When orthorhombic CuHgSeBr (Pmma, #51) is calculated with r²SCAN+D4, the formation energy per atom is -0.3 eV per atom.

When Na5Hf2F13 (C2/m) is calculated with r²SCAN, the formation energy per atom is -3.6 eV per atom.

We ran r²SCAN+rVV10 on Cs2KBiBr6 (P-1) and found that its formation energy per atom is -1.6 eV per atom.

We ran HSEsol on triclinic BaGa2GeTe6 (P1, #1) and found that its formation energy per atom is -0.6 eV per atom.

When rhombohedral GdRuAl4Ge2 (R-3m, #166) is calculated with r²SCAN, the formation energy per atom is -0.5 eV per atom.

We ran PBE0 on Mn2FeAsO6 (R3) and found that its formation energy per atom is -1.7 eV per atom.

We ran r²SCAN on monoclinic V2O2(OH)3 (Cm, #8) and found that its formation energy per atom is -1.9 eV per atom.

We ran r²SCAN+U on monoclinic Ba3Co2FeO8 (P21/m, #11) and found that its formation energy per atom is -2.1 eV per atom.